Simulation summary

When Sc2TiO5 (space group Cmcm) is calculated with r2SCAN+U+rVV10, the magnetization M is 0.00 Bohr magnetons per atom.
When RuRh8 (space group I4/mmm, no. 139) is calculated with r2SCAN meta-GGA, the magnetization M is 0.00 Bohr magnetons per atom.
When Zn(N3)2 (space group C2, no. 5) is calculated with r2SCAN+rVV10, the magnetization M is 0.00 Bohr magnetons per atom.
We ran r2SCAN+rVV10 on SrCa3Sn4O12 (space group Pm, no. 6) and found that its magnetization M is 0.00 Bohr magnetons per atom.
We ran r2SCAN+U+rVV10 on Sr3CoSb2O9 (space group C2/m) and found that its magnetization M is 0.00 Bohr magnetons per atom.
We ran r2SCAN meta-GGA on V3InN (space group Pm-3m, no. 221) and found that its magnetization M is 0.00 Bohr magnetons per atom.
When YCu2Sn2 (space group P4/nmm) is calculated with r2SCAN meta-GGA, the magnetization M is 0.00 Bohr magnetons per atom.
We ran r2SCAN meta-GGA on Tl3Ca4O9 (space group C2/m) and found that its magnetization M is 0.06 Bohr magnetons per atom.
We ran r2SCAN+rVV10 on TlTeS (space group P2_1, no. 4) and found that its magnetization M is 0.00 Bohr magnetons per atom.
When ZnSnN2 (space group P3m1, no. 156) is calculated with r2SCAN meta-GGA, the magnetization M is 0.00 Bohr magnetons per atom.
When MgHg2CdTe4 (space group I-42m, no. 121) is calculated with r2SCAN+rVV10, the magnetization M is 0.00 Bohr magnetons per atom.
When BaCu (space group Cmcm, no. 63) is calculated with r2SCAN+rVV10, the magnetization M is 0.00 Bohr magnetons per atom.